First-principles data

According to r2SCAN, Tb2SnTe in I4_1/amd has a bulk modulus B0 of 59 GPa.
At the Slack's formula on r2SCAN+D3's elastic constants level, TiTe7S16 in R-3m shows a Slack-model lattice thermal conductivity κL at 300 K of 0.9 W/m-K.
At the r2SCAN level, the (110) facet of alumotantite (aluminum orthotantalate) shows a surface energy of 1.40 J/m².
At the r2SCAN level, TiMnBe4 in F-43m shows a volume of 9.8 Å3/atom.
According to HSE06, Ag2HgGeTeS3 in Cm has a calculated band gap of 0.77 eV.
According to r2SCAN, Hf5Al3N(20-21) in P6_3/mcm has a surface energy of 2.17 J/m².
According to r2SCAN, Pr2Ni3Ga in R-3m has a ΔEf of -0.31 eV per atom.
According to r2SCAN, Cu3Mn(IO3)6 in P-1 has a mass density of 5.28 g cm⁻³, an E_compound − E_competing phases of 123 meV/atom, a cohesive energy (E_coh) of 3.07 eV per atom and a Fermi-level density of states of 0.22 per eV per atom.